With DFT (PBEsol), we obtain for Zn12SbAs7O24 [P1] a transverse sound velocity vt of the polycrystalline aggregate of 1.862 km/s and a Debye temperature ΘD from the average sound velocity of 246.9 K.
With hybrid DFT (HSE06), we obtain for O-site Br (BrO) (site 4 of 5) in monoclinic lanthanum monosilicate (1 out of 40) an a of 9.479 angstrom, a lattice parameter b of 7.501 angstrom, a unit cell dimension c of 7.115 angstrom, a mean separation between the doped site and its nearest neighbour (NN) of 2.278 angstrom and a per-atom volume change ΔV/V0 of 1.740 %.
With DFT (r2SCAN), we obtain for a neutral vacant Mg site (VMg) (site 2 of 2) in tetragonal Mg3Ag12Al [P4/mmm, No. 123] (32-site supercell) an electronic DOS in a window of about ±0.4 eV centered on the Fermi energy of 0.280 states/eV per atom.
With DFT (LDA), we obtain for neutral antisite Ga on the Sc sublattice (GaSc) in tetragonal ScTi2Ga4 [I4/mmm, No. 139] (28-site supercell, all Δμ = 0 relative to the elemental phases) (remark: doubtful: it includes the strain energy of another functional's geometry) a defect formation enthalpy ΔHf of 2.6 eV.
Calculations on Ta substituting for Zr in ZrAgIn2 [P4/mmm] (1 in 8) with PET-OMAD-S (machine-learned potential) yield a ΔE_sub of 1.7 eV.
Calculations on the (010) face of orthorhombic Ti6WIr5 [Cmmm, No. 65] (t_film = 19.3 Å) with r²SCAN+D3(BJ)-ATM+SOC yield a surface formation energy of 2.3 J m-2.
Calculations on the (001) face of triclinic potassium biselenite (KHSeO3) [P-1, No. 2] (t_film = 11.7 Å) with hybrid DFT (HSE06) yield an electron affinity χ of 0.5 eV.
With DFT (r2SCAN), we obtain for Hf2Ni4ZnAl [P-3m1] an electronic DOS in a window of about ±0.2 eV centered on the Fermi energy of 0.625 states/eV per atom.
Calculations on a sheet of monoclinic ZrSn2PtSe8 [C2, No. 5] (1L) with rVV10 yield an electron affinity χ of 5.3 eV.
With DFT (r2SCAN), we obtain for Se-site P (PSe) in tetragonal Hg4SeTe3 [P-4m2, No. 115] (1 out of 4) an a of 4.571 angstrom, a unit cell dimension c of 12.90 angstrom, a ⟨d⟩ from the doped site to its 4 NNs of 2.486 angstrom and a per-atom volume change ΔV/V0 of -1.279 %.
Calculations on Pb2CdS2Se [P1] with hybrid DFT (HSE06) yield an a of 4.259 angstrom, a lattice parameter b of 4.459 angstrom, a unit cell dimension c of 9.111 angstrom, a volumetric mass density of 6.804 g/cm3, a mean nearest-neighbour (NN) spacing of 2.663 angstrom and a minimum interatomic distance of 2.577 angstrom.
Calculations on a sheet of TaMoReSe6 [Cm] (3 layers) with rVV10 yield a calculated Eg of 0.6 eV.
Calculations on neutral antisite Ga on the In sublattice (GaIn) (site 1 of 3) in trigonal Sc2In3GaN6 [P3m1, No. 156] (36-site supercell, all Δμ = 0 relative to the elemental phases) with DFT (PBEsol) yield a defect formation enthalpy ΔHf of -0.4 eV.
Calculations on neutral Ar in an interstitial position (Ar_i) in hexagonal CaAlAsO [P63mc, No. 186] (32-site supercell) with DFT (r2SCAN) yield a calculated widest band gap in the vicinity of the Fermi level of 2.356 eV and a calculated gap between the highest occupied and lowest unoccupied levels of 2.356 eV.
Calculations on the (110) surface of HfFeIrGa [F-43m] (4.3 Å film) with HSE03 (remark: doubtful: this k-mesh is coarse for a metal) yield a vacuum work function of 4.1 eV.
Calculations on neutral antisite Ag on the Pd sublattice (AgPd) in orthorhombic ScPdAg [Cmcm, No. 63] (36-site supercell) with DFT (r2SCAN) yield a mean outward relaxation of the nearest neighbours around the defect of 0.028 angstrom and a maximum host-atom displacement of 0.084 angstrom.
With r²SCAN+SOC, we obtain for the (11-20) face of trigonal CsYCdBr6 [P312, No. 149] (t_film = 14.3 Å) (remark: doubtful: it includes the strain energy of another functional's geometry) a surface formation energy of 0.2 J m-2.
Calculations on neutral antisite Hg on the S sublattice (HgS) (site 5 of 6) in trigonal Cd4HgZnS6 [P3m1, No. 156] (36-site supercell) with DFT (r2SCAN) yield a mean outward relaxation of the nearest neighbours around the defect of 0.233 angstrom and a maximum host-atom displacement of 0.443 angstrom.
Calculations on N-site O (ON) (site 2 of 5) in monoclinic Ga2Al4N5As [Cm, No. 8] (1 out of 10) with DFT (LDA) (remark: doubtful: it includes the strain energy of another functional's geometry) yield a ΔE_sub of -2.2 eV.
With DFT (PBEsol), we obtain for a neutral Cu interstitial in CaCu8As4 [I4/m] (26-atom cell) (remark: doubtful: it relaxed to a cell whose proportions differ from the given one's by over 8%) an electronic DOS in a window of about ±0.4 eV centered on the Fermi energy of 0.274 states/eV per atom.
Calculations on Ta-site Mo (MoTa) in orthorhombic Bi3TaO7 [C2221, No. 20] (1 out of 4) with RS-DDH yield a calculated gap between the highest occupied and lowest unoccupied levels of 1.784 eV and a net spin magnetisation per cell of 1 μB.
Calculations on rhombohedral Sr3SiN3 [R-3, No. 148] with GLLB-SC yield a mh* (harmonic average over directions) of 0.878 m_e.
Calculations on orthorhombic MgZnTe2 [Pmn21, No. 31] with DFT (r2SCAN) yield a Hill-averaged shear modulus GH of 18.31 GPa, a VRH Young's modulus of 48.09 GPa, a Hill-averaged Poisson ratio of 0.314, a polycrystalline longitudinal elastic wave velocity vl of 3.818 km/s, a transverse sound velocity vt of the polycrystalline aggregate of 1.990 km/s and a Debye temperature ΘD from the average sound velocity of 211.1 K.
With DFT (PBEsol), we obtain for rhombohedral Cu3VSSe3 [R3m, No. 160] a C33 of 68.70 GPa, a C44 of 28.74 GPa, a Hill-averaged Poisson ratio of 0.259, a polycrystalline longitudinal elastic wave velocity vl of 3.845 km/s, a transverse sound velocity vt of the polycrystalline aggregate of 2.193 km/s and a Debye temperature ΘD from the average sound velocity of 265.8 K.
Calculations on a neutral vacant La site (VLa) (next to 2 O) in tetragonal La4In2O [I4/mmm, No. 139] (35-site supercell) with DFT (r2SCAN) yield a mean outward relaxation of the nearest neighbours around the defect of 0.192 angstrom and a maximum host-atom displacement of 0.373 angstrom.
Calculations on tetragonal Ba4Zn4N [I4/mmm, No. 139] with DFT (r2SCAN) yield an electronic DOS in a window of about ±0.4 eV centered on the Fermi energy of 0.692 states/eV per atom.
Calculations on neutral antisite Sn on the Cd sublattice (SnCd) in orthorhombic Pb2CdSnS4 [Pmm2, No. 25] (32-site supercell, all Δμ = 0 relative to the elemental phases) with hybrid DFT (HSE06) yield a defect formation enthalpy ΔHf of 0.5 eV.
Calculations on monoclinic La2PSe [C2/c, No. 15] with PET-OMAD-S (machine-learned potential) yield a Hill-averaged shear modulus GH of 23.86 GPa, a VRH Young's modulus of 63.94 GPa, a highest phonon frequency at q = 0 for the cell used in the calculation of 234.2 1/cm, a Hill-averaged Poisson ratio of 0.340, a polycrystalline longitudinal elastic wave velocity vl of 4.080 km/s and a transverse sound velocity vt of the polycrystalline aggregate of 2.009 km/s.
With DFT (PBEsol), we obtain for W-site Zr (ZrW) (next to 4 Ag, 4 Al and 4 Cu) in tetragonal W2Ag2CuAl3 [P4mm, No. 99] (1 out of 8) a ΔE_sub of -1.5 eV.
Calculations on W-site Bi (BiW) in orthorhombic WCrO4 [Cmmm, No. 65] (1 out of 4) with hybrid DFT (HSE06) (remark: not the ground state) yield an electronic DOS in a window of about ±0.4 eV centered on the Fermi energy of 0.002 states/eV per atom, a net spin magnetisation per cell of 13 μB and a largest atomic spin magnetic moment of 2.599 μB.
Calculations on rhombohedral Cd2Zn5S5Se2 [R3m, No. 160] with vdW-DF3-opt2 yield a formation energy per atom of -0.8 eV atom⁻¹.
Calculations on the (110) face of monoclinic Tl2RuCl2Br4 [C2/m, No. 12] (t_film = 11.3 Å) with DFT (PBEsol) yield a surface formation energy of 0.1 J m-2.